According to RPBE on r²SCAN geometries, interstitial Na in TiAlN2 (I41/amd) (an ordered alloy) (remark: not checked against measurements; a lower, disordered structure isn't counted; it pushes an atom of Al off its site) has a solution energy (against bulk Na) of 8.98 eV.
At the DFT (r2SCAN) level, a Zn atom (bonded to 4 O; 2.98 Å from the defect) at an O vacancy holding one H (charge +1; as H on metal; the missing O was bonded to 1 In, 1 Ga and 1 Zn; nearest metals Zn at 1.8 Å, In at 2.0 Å, Ga at 2.8 Å, Zn at 3.0 Å and Zn at 3.3 Å) in amorphous InGaZnO4 of low density (5.24 g/cm³) (remark: not checked against measurements; a learned potential made the glass; the structure isn't a minimum in HSE06; without the cell's charged background, about 0.2 eV higher per unit of positive charge; with the core hole its sign may differ) shows an initial-state Zn 1s binding-energy shift (relative to its element's mean in the defect-free film) of 0.25 eV and an initial-state Zn 1s binding-energy shift (relative to the same atom without the defect) of -0.01 eV.
According to r²SCAN+rVV10, pseudomorphic W/TiN(111) with a clean, Ti-terminated substrate has a lower principal misfit strain (positive if stretched) (against its own bcc (110)) of -5.5 %, a higher principal misfit strain (positive if stretched) (against its own bcc (110)) of 15.7 % and a biaxial misfit strain (positive if stretched) (against fcc (111) at the same volume per atom) of 6.0 %.
According to DFT (r2SCAN), Ru_i in amorphous Ni₆₀Nb₄₀ (initially placed in the largest voids and relaxed, averaged over sites) (remark: a learned potential made the glass) has a Bader charge of Ru (at rest) of -0.87 e, a Bader volume of Ru (at rest) of 17.0 Å³, a magnetic moment of Ru (at rest) of 0.0 μB and a distance from Ru to its nearest atom (at rest) of 2.44 Å.
According to CCSD(T)//ωB97X-D3(BJ), the gas-phase protolysis CoCp(CO)2 + HCOOH → Co(HCOO)(CO)2 + CpH (remark: the same calculation in ωB97M-V missed its lab check on transition metals' reaction enthalpies) has a reaction enthalpy at 298 K of 130.1 kJ/mol.
According to transition-state theory on HSE06-D3(BJ)//r²SCAN+rVV10, the reaction PH3(g) → PH2* + H* (dissociative adsorption; PH2 goes to the Ga atom and H to the As atom) at the two atoms of one dimer (bare Ga and bare As) on clean GaAs(001)-c(4×4)α surface (the block's central dimer, A_cell = 1.28 nm²) (remark: r2SCAN+rVV10 missed its lab check on barriers) has a log10 of the rate of crossing the barrier in s⁻¹ (from the gas at 1 Torr, per free site, 400 °C) of -1.2, a log10 of the rate of crossing the barrier in s⁻¹ (from the gas at 1 Torr, per free site, 550 °C) of -0.5, a log10 of the rate of crossing the barrier in s⁻¹ (from the gas at 1 Torr, per free site, 700 °C) of 0.1, a log10 of the rate constant of crossing the barrier in s⁻¹ (from the adsorbed state, 400 °C) of 2.7, a log10 of the rate constant of crossing the barrier in s⁻¹ (from the adsorbed state, 550 °C) of 4.5 and a log10 of the rate constant of crossing the barrier in s⁻¹ (from the adsorbed state, 700 °C) of 5.7.
According to PBEsol ΔSCF on r²SCAN+rVV10 geometries, a surface Hf atom (bonded to 6 O, and to S of the adsorbate; 1.3 Å below the adsorbate-free surface's top heavy atom) beside reacted H2S (split into SH (on Hf) and H (on O)) on bare m-HfO₂(1̄11) surface (surface concentration Γ = 0.76 nm⁻²) (remark: its lab check passed, but had no case like this; its calibration, in a metal, may not carry over; other products may be lower; less sure for a transition metal in a compound) has a core-level Hf 4f7/2 binding energy (from the vacuum level of the adsorbate-free surface, calibrated to one measured line) of 21.14 eV.
According to r²SCAN+rVV10, Pb-substituted m-phase ZrO₂ (P21/c) with a Pb cation fraction of 9.38% and a compensating O-vacancy fraction of 4.69% (0 GPa, Zr₂₉Pb₃O₆₁ quasirandom supercell, single configuration) has a monoclinic angle of 97.8 degrees and a volume per cation site of 35.18 Å³.